fluorinated α-Al2O3(0001) with 10.2 F/nm², reaction AlCl2* + F* + HCl(g) → AlCl3* + HF(g) at a top Al atom (originally bonded to 3 F and 3 O), on a reconstructed surface, cell area 1.37 nm² by ωB97M-V//r2SCAN+rVV10 (remark: not checked against measurements; a state may be metastable; the starting site has a lower form; the surface has many rebuilt forms, and lower ones may exist) => energy of reaction for ligand uptake 0.56 eV
non-crystalline HfO2 with 6.7 F atoms per square nanometre, reaction Hf(C2H5)3* + F* + C2H6(g) → Hf(C2H5)4* + HF(g) at a top Hf atom (originally bonded to 5 F and 1 O), A = 1.19 nm² per surface cell by HSE06-D3(BJ)//r2SCAN+rVV10 (remark: not checked against measurements; a state may be metastable; one patch of a glass that a learned potential made; the surface is metastable, as it has a lower form) => energy of reaction for ligand uptake 3.19 eV